{"formula": "moly disilicide (MoSi2)", "sg": "#139", "case": "P randomly substituted for Si, c = 12.2/100 per lattice site, or 18% relative to Si sites only", "xc": "GGA-PBEsol", "typical d_NN(P–P) [Å]": 2.70, "typical separation of P from its nearest Mo neighbour [Å]": 2.55, "typical separation of P from its nearest Si neighbour [Å]": 2.60, "typical d_NN(Mo–Mo) [Å]": 3.15, "typical separation of Mo from its nearest Si neighbour [Å]": 2.59, "typical d_NN(Si–Si) [Å]": 2.58}
{"formula": "tantalum metal (Ta)", "sg": "#229", "case": "P randomly substituted for Ta, N_defects/N_sites = 12.0/100", "xc": "GGA-PBEsol", "remark": "the lattice partly rebuilt itself on relaxing", "typical d_NN(P–P) [Å]": 3.48, "typical separation of P from its nearest Ta neighbour [Å]": 2.51, "typical d_NN(Ta–Ta) [Å]": 2.73}
{"formula": "titanium disilicide (TiSi2)", "sg": "#70", "case": "P randomly substituted for Si, c = 11.9/100 per lattice site, or 18% relative to Si sites only", "xc": "GGA-PBEsol", "typical d_NN(P–P) [Å]": 2.89, "typical separation of P from its nearest Ti neighbour [Å]": 2.49, "typical separation of P from its nearest Si neighbour [Å]": 2.48, "typical d_NN(Ti–Ti) [Å]": 3.12, "typical separation of Ti from its nearest Si neighbour [Å]": 2.53, "typical d_NN(Si–Si) [Å]": 2.48}